{"formula": "SiC", "sg": "R3m", "xc": "DFT-HSE06", "computed energy band gap [eV]": 1.24, "expt.": "SiC (phase not stated): band gap = 2.86 eV (298 K, one of two polymorphs)"}
{"formula": "PbO", "case": "two-dimensional crystal", "xc": "DFT-PBE", "electron affinity χ [eV]": 2.05}
{"formula": "Ga3In2P2As3", "sg": "Cm, #8", "xc": "DFT-PBEsol", "computed energy band gap [eV]": 0.36}
{"formula": "ordered GaSe0.5S0.5", "sg": "Pmn21, #31", "xc": "PBE0@PBE", "computed minimum direct band gap [eV]": 3.126}
{"formula": "ZnCd3S2Se2", "sg": "P3m1, #156", "case": "gallium dopant on a zinc site (Ga_Zn), substituted fraction x = 1/4", "xc": "DFT-PBEsol", "remark": "doubtful: the moment doesn't fit the electron count, so bands are partly filled on this k-mesh", "total spin magnetic moment of the cell [μ_B]": 0.670, "maximum site-projected spin moment [μ_B]": 0.165}
{"formula": "NbTiGeSi3", "sg": "C2, #5", "xc": "DFT-r2SCAN", "mean density of states in a window of roughly ±0.2 eV centred on E_F [states/eV per atom]": 0.260}
{"formula": "AgCsO", "sg": "I4/mmm, #139", "case": "neutral oxygen monovacancy (V_O), supercell size: 36 atoms, reference: pure elements", "xc": "MACE-MPA-0+D3(BJ) (machine-learned potential)", "E_form [eV]": 3.29}
{"formula": "Cu2TlSe2", "sg": "I4/mmm", "case": "(100) surface, 7.6 Å film", "xc": "PET-MAD-S 1.6 (machine-learned potential)", "E_surf [J m-2]": 0.42}
{"formula": "NiPdGeSi", "sg": "Pmc21, #26", "xc": "DFT-PBEsol", "bulk modulus K [GPa]": 164}
{"formula": "Ga6P3Sb2As", "sg": "P1, #1", "case": "neutral phosphorus-on-gallium antisite (P_Ga) (site 2 of 3), supercell size: 48 atoms, reference: pure elements", "xc": "PBE+D3(BJ)", "remark": "doubtful: it includes the strain energy of another functional's geometry", "E_form [eV]": 1.94}
{"formula": "AgCuS", "sg": "Cmcm", "case": "Zn substituting for Cu, 1 in 8", "xc": "LAK", "remark": "doubtful: it includes the strain energy of another functional's geometry", "substitutional energy [eV]": 0.52}
{"formula": "FeB", "sg": "Pnma", "case": "(001) surface, 7.9 Å film", "xc": "DFT-PBE", "mean density of states in a window of roughly ±0.2 eV centred on E_F [states/eV per atom]": 0.645, "spin polarisation near the Fermi level [%]": -45.46, "maximum site-projected spin moment [μ_B]": 1.790}